Computed values

Q: What does r2SCAN meta-GGA give for zinc-blende GaSb (space group F-43m)?
A: The volume is 29 Å³/atom.